Q: What does Stillinger-Weber (force field) give for Cd2Hg4SeS5 (P1, No. 1)?
A: The bulk elastic modulus is 64 GPa.

Q: What does PET-OMat-S (machine-learned potential) give for Ti2NbSn (Ama2)?
A: The bulk elastic modulus is 119 GPa.

Task: estimate the r2SCAN result for Rb4Na2BiAs (C2/m, No. 12).
Answer: bulk elastic modulus 14 GPa

Task: estimate the PET-OMat-S (machine-learned potential) result for C2Sn5Pb (Pmm2, No. 25).
Answer: bulk elastic modulus 49 GPa

Q: What does SevenNet-l3i5 (machine-learned potential) give for MgScAg10 (Imm2, No. 44)?
A: The bulk elastic modulus is 84 GPa.

Task: estimate the PBEsol result for Sr8Ca (I4/mmm, No. 139).
Answer: bulk elastic modulus 13 GPa

Q: What does PBEsol give for EuHg3 (P6_3/mmc, No. 194) (remark: not the ground state)?
A: The bulk elastic modulus is 51 GPa.

Q: What does r2SCAN give for Cd2SPo (I-42d)?
A: The bulk elastic modulus is 46 GPa.

Task: estimate the MACE-MPA-0 (machine-learned potential) result for Ta2VFe (Fm-3m, No. 225).
Answer: bulk elastic modulus 222 GPa

Q: What does HSE06 give for Mg2Cd2Te3Se (C2, No. 5)?
A: The bulk elastic modulus is 41 GPa.

Task: estimate the MACE-MPA-0 (machine-learned potential) result for TeSO4 (Ima2, No. 46).
Answer: bulk elastic modulus 34 GPa

Task: estimate the PET-OMAD-S+D3(BJ) (machine-learned potential) result for Cs2CaZn2Se2S2 (C2/m, No. 12).
Answer: bulk elastic modulus 34 GPa

Task: estimate the SevenNet-l3i5 (machine-learned potential) result for ordered Ta0.5Nb0.5W (F-43m, No. 216).
Answer: bulk elastic modulus 243 GPa

Task: estimate the PBEsol result for Ag4CuIn (P3m1, No. 156).
Answer: bulk elastic modulus 106 GPa

Q: What does PBEsol give for SrAu6Si (R-3m, No. 166)?
A: The bulk elastic modulus is 104 GPa.

Task: estimate the MACE-MPA-0 (machine-learned potential) result for Ba2AlSiP (P2_1/m, No. 11).
Answer: bulk elastic modulus 37 GPa

Q: What does PET-OMat-S (machine-learned potential) give for ordered Mg0.8Zn0.2Se (I-4m2, No. 119)?
A: The bulk elastic modulus is 46 GPa.

Task: estimate the r2SCAN result for Zr6GaSb2 (P-62m, No. 189).
Answer: bulk elastic modulus 117 GPa

Task: estimate the SevenNet-l3i5 (machine-learned potential) result for SrPd2Ga (P6_3/mmc, No. 194).
Answer: bulk elastic modulus 61 GPa

Q: What does MACE-MPA-0 (machine-learned potential) give for MnPd4Ni4 (I4/mmm, No. 139)?
A: The bulk elastic modulus is 165 GPa.

Q: What does PBEsol give for PbSn3TeSe3 (Amm2, No. 38)?
A: The bulk elastic modulus is 44 GPa.

Task: estimate the PET-OMAD-S+D3(BJ) (machine-learned potential) result for Ba4Pd2TeS (Imma).
Answer: bulk elastic modulus 44 GPa

Task: estimate the PBEsol result for RbLiCdTe2 (I-4m2).
Answer: bulk elastic modulus 21 GPa

Q: What does PET-OMAD-S (machine-learned potential) give for Nb3Se (Pm-3n, No. 223)?
A: The bulk elastic modulus is 160 GPa.

Q: What does PET-OMat-S (machine-learned potential) give for Sr2Mg3CdSb2Bi2 (Cm, No. 8)?
A: The bulk elastic modulus is 35 GPa.

Task: estimate the PBEsol result for Tl2HgSiTe4 (I-42m).
Answer: bulk elastic modulus 27 GPa

Task: estimate the PBEsol result for Ti2VSn (P4/mmm, No. 123).
Answer: bulk elastic modulus 135 GPa

Task: estimate the PBEsol result for Sr2Ni3 (Immm, No. 71).
Answer: bulk elastic modulus 60 GPa

Task: estimate the PBEsol result for magnesium germanium nitride (P2_1/c, No. 14).
Answer: bulk elastic modulus 141 GPa

Q: What does MACE-MPA-0 (machine-learned potential) give for Al2V2O7 (C2/c, No. 15)?
A: The bulk elastic modulus is 111 GPa.

Q: What does HISS give for PtPdAgGa (P4mm)?
A: The bulk elastic modulus is 152 GPa.

Task: estimate the HSE06 result for Cs2MgFeH6 (P-3m1, No. 164).
Answer: bulk elastic modulus 22 GPa